compound, space group, system, method, remark, result
bare a-InGaZnO4, -, "Cl atom (bonded to Al, and to Zn of the surface) of intact adsorbed AlMe2Cl, coverage 0.86 per nm²", r2SCAN on r2SCAN+rVV10 geometries, "one small patch, and a learned potential made the glass; at best metastable, as a reacted form is lower", Cl Bader charge (ground state) -0.73 e; q_Bader(Cl) with the core hole (hole charge included) -0.01 e; adsorbate Bader electron gain in the core-hole state (overstates charge transfer) 0.21
"bare, unpassivated (110) InP", -, "Cl atom (bonded to In of the surface) of reacted HCl (split into Cl (on In) and H (on P)), coverage 0.68 per nm²", r2SCAN on r2SCAN+rVV10 geometries, other products may be lower, Cl Bader charge (ground state) -0.67 e; q_Bader(Cl) with the core hole (hole charge included) 0.04 e; adsorbate Bader electron gain in the core-hole state (overstates charge transfer) 0.29
pristine Ru(0001), -, "Cl atom (in Cl3W; bonded to W) of reacted WCl5 (split into Cl3W (on Ru) and 2 × Cl (on Ru)), coverage 0.99 per nm²", r2SCAN on r2SCAN+rVV10 geometries, other products may be lower, Cl Bader charge (ground state) -0.53 e; q_Bader(Cl) with the core hole (hole charge included) 0.02 e; adsorbate Bader electron gain in the core-hole state (overstates charge transfer) 0.89
bare RuAl(110), -, "Cl atom (bonded to Al and 2 Ru of the surface) of reacted SiCl2 (split into ClSi (on Al and Ru) and Cl (on Al and Ru)), coverage 1.00 per nm²", r2SCAN on r2SCAN+rVV10 geometries, other products may be lower, Cl Bader charge (ground state) -0.63 e; q_Bader(Cl) with the core hole (hole charge included) -0.11 e; adsorbate Bader electron gain in the core-hole state (overstates charge transfer) 0.58
bare Si(100) in the p(2×2) buckled-dimer reconstruction, -, "Cl atom (bonded to Si, and to Si of the surface) of intact adsorbed Si2Cl6, coverage 0.85 per nm²", r2SCAN on r2SCAN+rVV10 geometries, "at best metastable, as a reacted form is lower", Cl Bader charge (ground state) -0.74 e; q_Bader(Cl) with the core hole (hole charge included) -0.09 e; adsorbate Bader electron gain in the core-hole state (overstates charge transfer) 0.23
"TiSi2(001) (Strukturbericht C54, clean surface)", -, "Cl atom (bonded to Mo, and to Ti of the surface; one of 2 alike) of intact adsorbed MoO2Cl2, coverage 0.64 per nm²", r2SCAN on r2SCAN+rVV10 geometries, "the thin slab distorts; the surface is metastable, as it has a lower form; partly dissociated, with a bond stretched by over 18%; at best metastable, as a reacted form is lower", Cl Bader charge (ground state) -0.67 e; q_Bader(Cl) with the core hole (hole charge included) -0.05 e; adsorbate Bader electron gain in the core-hole state (overstates charge transfer) 0.53; full span of initial-state Cl 2p3/2 XPS shifts within the set of like atoms (highest − lowest) 0.25 eV
pristine Cu(111), -, "Cl atom (bonded to 3 Cu of the surface) of the adsorbed product of the step MoCl5 → MoCl4* + Cl*, coverage 1.14 per nm²", r2SCAN on r2SCAN+rVV10 geometries, the product may have lower forms, Cl Bader charge (ground state) -0.52 e; q_Bader(Cl) with the core hole (hole charge included) -0.01 e; adsorbate Bader electron gain in the core-hole state (overstates charge transfer) 0.60
pristine Ir(111), -, "Cl atom (bonded to 3 Ir of the surface) of reacted SiHCl3 (split into Cl2Si (on Ir), H (on Ir) and Cl (on Ir)), coverage 0.98 per nm²", r2SCAN on r2SCAN+rVV10 geometries, other products may be lower, Cl Bader charge (ground state) -0.35 e; q_Bader(Cl) with the core hole (hole charge included) 0.01 e; adsorbate Bader electron gain in the core-hole state (overstates charge transfer) 0.67
pristine (0001) facet of α-phase Al2O3, -, "Cl atom (bonded to Al of the surface) of reacted BCl3 (split into BCl2 (on Al and O) and Cl (on Al)), coverage 0.73 per nm²", r2SCAN on r2SCAN+rVV10 geometries, other products may be lower, Cl Bader charge (ground state) -0.83 e; q_Bader(Cl) with the core hole (hole charge included) 0.03 e; adsorbate Bader electron gain in the core-hole state (overstates charge transfer) 0.13
bare Co(0001), -, "Cl atom (in AlCl; bonded to Al) of reacted AlCl3 (split into AlCl (on Co) and 2 × Cl (on Co)), coverage 1.19 per nm²", r2SCAN on r2SCAN+rVV10 geometries, other products may be lower, Cl Bader charge (ground state) -0.80 e; q_Bader(Cl) with the core hole (hole charge included) -0.07 e; adsorbate Bader electron gain in the core-hole state (overstates charge transfer) 0.91
pristine Mo(110), -, "Cl atom (bonded to Hf, and to 3 Mo of the surface; one of 2 alike) of intact adsorbed HfCp2Cl2, coverage 0.89 per nm²", r2SCAN on r2SCAN+rVV10 geometries, "at best metastable, as a reacted form is lower", Cl Bader charge (ground state) -0.72 e; q_Bader(Cl) with the core hole (hole charge included) -0.17 e; adsorbate Bader electron gain in the core-hole state (overstates charge transfer) 0.59; full span of initial-state Cl 2p3/2 XPS shifts within the set of like atoms (highest − lowest) 0.09 eV
(101) face of alpha-cristobalite SiO2 carrying 4.9 hydroxyls per square nanometre as single silanols, -, "Cl atom (in Cl5Si2; bonded to Si; one of 5 alike) of the adsorbed product of the step O-H* + Si2Cl6 → O-Si(SiCl3)Cl2* + HCl (SiCl3 = trichlorosilyl), coverage 0.61 per nm²", r2SCAN on r2SCAN+rVV10 geometries, the product may have lower forms, Cl Bader charge (ground state) -0.74 e; q_Bader(Cl) with the core hole (hole charge included) 0.02 e; adsorbate Bader electron gain in the core-hole state (overstates charge transfer) 0.09; full span of initial-state Cl 2p3/2 XPS shifts within the set of like atoms (highest − lowest) 0.31 eV
"bare CoSi2(111), ending in a Si-Co-Si trilayer", -, "Cl atom (bonded to Ti; Cl-Ti 2.22 Å) of intact adsorbed TiCl4, coverage 0.91 per nm²", r2SCAN on r2SCAN+rVV10 geometries, "at best metastable, as a reacted form is lower", Cl Bader charge (ground state) -0.54 e; q_Bader(Cl) with the core hole (hole charge included) 0.02 e; adsorbate Bader electron gain in the core-hole state (overstates charge transfer) 0.66
hydroxyl-covered monoclinic HfO2(-111) with OH densities of 2.3 nm⁻² (terminal) and 2.3 nm⁻² (bridging), -, "Cl atom (bonded to Al, and to Hf of the surface) of intact adsorbed AlMe2Cl, coverage 0.76 per nm²", r2SCAN on r2SCAN+rVV10 geometries, -, Cl Bader charge (ground state) -0.79 e; q_Bader(Cl) with the core hole (hole charge included) -0.02 e; adsorbate Bader electron gain in the core-hole state (overstates charge transfer) 0.16
Ni3Al, Pm-3m, "Cl migration by the interstitial mechanism, at the highest saddle for diffusion in three dimensions, Cl next to 3 Ni and 1 Al", r2SCAN, "run without spin, though r2SCAN would give the crystal moments", q_Bader(Cl) -0.82 e; Bader atomic volume of chlorine 13.4 Å³
excess chlorine atom in a-WSi2, -, "in one cell, at the most stable site, with nearby atoms W 2.40, W 2.47, Si 2.81 Å away", r2SCAN, "a most stable site has a host atom moved to another place, and a lower one may have been missed; a learned potential made the glass", Bader atomic charge q(Cl) -0.66 e; Cl partial volume (approx.) 20.0 Å³; maximum host-atom displacement d_max (found for silicon) 2.31 angstrom
pristine NiSi(010) in the Pnma setting with b as the smallest lattice parameter, -, "Cl atom (in Cl3Si; bonded to Si, and to Ni of the surface) of reacted SiCl4 (split into Cl3Si (on Ni and Si) and Cl (on Si)), coverage 0.89 per nm²", r2SCAN on r2SCAN+rVV10 geometries, "the thin slab distorts; the surface is metastable, as it has a lower form; other products may be lower", Cl Bader charge (ground state) -0.73 e; q_Bader(Cl) with the core hole (hole charge included) -0.09 e; adsorbate Bader electron gain in the core-hole state (overstates charge transfer) 0.52
pristine rutile TiO2(110), -, "Cl atom (in Cl3Hf; bonded to Hf, and to Ti of the surface; one of 2 alike) of the adsorbed product of the step HfCl4 → HfCl3* + Cl*, coverage 0.87 per nm²", r2SCAN on r2SCAN+rVV10 geometries, the product may have lower forms, Cl Bader charge (ground state) -0.64 e; q_Bader(Cl) with the core hole (hole charge included) 0.05 e; adsorbate Bader electron gain in the core-hole state (overstates charge transfer) 0.23; full span of initial-state Cl 2p3/2 XPS shifts within the set of like atoms (highest − lowest) 0.06 eV
clean (100) facet of the cubic polymorph of TaN (distorted structure), -, "Cl atom (in Cl2HSi; bonded to Si, and to Ta of the surface; one of 2 alike) of reacted SiHCl3 (split into Cl2HSi (on Ta) and Cl (on Ta)), coverage 0.65 per nm²", r2SCAN on r2SCAN+rVV10 geometries, "the thin slab distorts; the surface is metastable, as it has a lower form; other products may be lower", Cl Bader charge (ground state) -0.74 e; q_Bader(Cl) with the core hole (hole charge included) -0.09 e; adsorbate Bader electron gain in the core-hole state (overstates charge transfer) 0.54
(0001) face of beta-Si3N4 bearing 6.0 NH2 and 6.0 NH species per square nanometre, -, "Cl atom (in CH3AlCl; bonded to Al; accepting 3 H bonds from N) of the adsorbed product of the step N-H* + AlMe2Cl → N-AlMeCl* + CH4, coverage 0.67 per nm²", r2SCAN on r2SCAN+rVV10 geometries, the product may have lower forms, Cl Bader charge (ground state) -0.83 e; q_Bader(Cl) with the core hole (hole charge included) -0.03 e; adsorbate Bader electron gain in the core-hole state (overstates charge transfer) 0.18
bare monoclinic ZrO2(-111), -, "Cl atom (in Cl2Hf; bonded to Hf) of the adsorbed product of the step HfCl3* → HfCl2* + Cl* (earlier: HfCl4 dissociates at its bond to Cl), coverage 0.75 per nm²", r2SCAN on r2SCAN+rVV10 geometries, the product may have lower forms, Cl Bader charge (ground state) -0.62 e; q_Bader(Cl) with the core hole (hole charge included) 0.12 e; adsorbate Bader electron gain in the core-hole state (overstates charge transfer) 0.29
pristine W(110), -, "Cl atom (bonded to B, and to W of the surface; one of 3 alike) of intact adsorbed BCl3, coverage 0.88 per nm²", r2SCAN on r2SCAN+rVV10 geometries, "at best metastable, as a reacted form is lower", Cl Bader charge (ground state) -0.67 e; q_Bader(Cl) with the core hole (hole charge included) -0.09 e; adsorbate Bader electron gain in the core-hole state (overstates charge transfer) 0.56; full span of initial-state Cl 2p3/2 XPS shifts within the set of like atoms (highest − lowest) 0.09 eV
hydrogen-passivated Si0.5Ge0.5(100)-2×1 surface (one H on each dimer atom), -, "Cl atom (bonded to Hf; one of 4 alike) of intact adsorbed HfCl4, coverage 0.82 per nm²", r2SCAN on r2SCAN+rVV10 geometries, one random arrangement of the alloy, Cl Bader charge (ground state) -0.58 e; q_Bader(Cl) with the core hole (hole charge included) 0.11 e; adsorbate Bader electron gain in the core-hole state (overstates charge transfer) 0.18; full span of initial-state Cl 2p3/2 XPS shifts within the set of like atoms (highest − lowest) 0.17 eV
"bare, unpassivated (100) MgO", -, "Cl atom (bonded to Si, and to Mg of the surface; Cl-Si 2.13 Å, Cl-surface Mg 2.74 Å) of intact adsorbed Si2Cl6, coverage 0.71 per nm²", r2SCAN on r2SCAN+rVV10 geometries, a bond of the surface opens, Cl Bader charge (ground state) -0.76 e; q_Bader(Cl) with the core hole (hole charge included) -0.02 e; adsorbate Bader electron gain in the core-hole state (overstates charge transfer) 0.13
AlN(0001) slab with a mixed top termination of 75% Al–NH2 and 25% Al–NH3, -, "Cl atom (bonded to Al; accepting an H bond from N; one of 3 alike) of intact adsorbed AlCl3, coverage 1.00 per nm²", r2SCAN on r2SCAN+rVV10 geometries, the slab has an unscreened polarization field, Cl Bader charge (ground state) -0.80 e; q_Bader(Cl) with the core hole (hole charge included) 0.00 e; adsorbate Bader electron gain in the core-hole state (overstates charge transfer) 0.16
2H-tungsten diselenide, "P63/mmc, hexagonal", "chlorine–vacancy complex (ClSe–VSe), 2H polytype, at the measured lattice, charge -1, atom: Cl with 3 W at 2.43 to 2.45 Å, part of the defect", r2SCAN, -, net Bader charge on Cl in the ground state -0.58 e
bare Rh(111), -, "Cl atom (bonded to 3 Rh of the surface; one of 3 alike) of reacted PCl3 (split into P (on Rh) and 3 × Cl (on Rh)), coverage 1.01 per nm²", r2SCAN on r2SCAN+rVV10 geometries, other products may be lower, Cl Bader charge (ground state) -0.39 e; q_Bader(Cl) with the core hole (hole charge included) 0.00 e; adsorbate Bader electron gain in the core-hole state (overstates charge transfer) 0.71
amorphous Al2O3 layer between (110)-oriented tungsten electrodes with an additional 6.2 oxygen atoms per square nanometre, -, added Cl atom (bonded to 2 W at 2.38 to 2.41 Å and 1 Al at 2.55 Å; 1.8 Å into the amorphous Al2O3 from the electrode's outer plane) at Cl on O's site (1.8 Å into the amorphous Al2O3 from the electrode's outer plane) in a stack, r2SCAN, "one small model of the interface; the stack has a lower, rebuilt form; includes a wider rearrangement of the stack; atoms move off their sites", Cl Bader charge (ground state) -0.72 e; number of extra electrons on the core-ionised atom in bands within approximately 1 eV of the Fermi level -0.01
Sc-Al compound ScAl, "Pm-3m, cubic", "Cl bound to the Sc vacancy, Cl next to 1 Al and 4 Sc, one Al atom moved from its own site to a site of Sc", r2SCAN, -, q_Bader(Cl) -1.15 e; Bader atomic volume of chlorine 20.6 Å³
platinum dialuminide (PtAl2), "Fm-3m, cubic", "Cl_{i} migration, at the highest saddle for diffusion in three dimensions, Cl next to 2 Al and 2 Pt, host Al displaced off the lattice sites", r2SCAN, -, q_Bader(Cl) -0.86 e; Bader atomic volume of chlorine 19.0 Å³